Calculated properties

According to r²SCAN, Y2MgFe2 [Cmmm] has a magnetic ordering (Curie) temperature of 1010 K, a T_ord (mean field) of 1630 K, an asymptotic Curie temperature of 1630 K and a magnon bandwidth of 795 meV.
According to r²SCAN, Sr2ZnHfS5 [Cmc21] has a VB1–VB2 splitting of 0.00 eV.
At the r²SCAN level, SrCaAg [I4mm] shows a reflectance at 450 nm of 47 %, a reflectance at 550 nm of 72 %, a reflectance at 633 nm of 77 % and a reflectance at 650 nm of 77 %.
According to r²SCAN, TaCrAl [Amm2] has a formation energy of -0.17 eV per atom.